Computed values

## a-SiO2 with a surface OH coverage of 4.1 per nm², H2 adsorbed on a full inhibitor layer of methanesulfonic acid (bound by MeSO3H + OH* → CH3SO3* + H2O; 3.4 per nm²), A = 1.45 nm², P = 10 Pa
transition-state theory on rev-vdW-DF2//r2SCAN+rVV10 results
remark: r2SCAN+rVV10 missed its lab check on layers' densities and losses; one patch of a glass that a learned potential made; the slab has a lower form
log10 of the equilibrium fractional coverage of the molecular (non-dissociated) precursor state at 250 °C, ignoring its reactions: -7.4

## gas-phase reaction Bi(OEt)3 → Bi(OEt)2 + OEt
ωB97M(2)//PBE0-D3(BJ) results
remark: not checked against measurements
BDE at 298 K: 278.6 kJ mol⁻¹

## monoclinic HfO2, substitutional Pb on the Hf site (Pb_Hf), M_tot = 1 μ_B at q = +1, M_tot = 0 μ_B at q = 0
HISS results
remark: the host also self-traps holes; from an extrapolated curve; such barriers missed their lab check, and real ones can be far lower
classical hole-capture energy barrier from the crossing of the configuration-coordinate curves, initial charge 0: 0.08 eV
Marcus barrier for valence-band hole capture by the 0 charge state: 0.08 eV

## gas-phase dissociative electron attachment e⁻ + Hf(tBu)Cl3 → Hf(tBu)Cl2 + Cl⁻
B2GP-PLYP-D3(BJ)//ωB97X-D3(BJ) results
remark: not checked against measurements
thermochemical onset at 0 K: 1.97 eV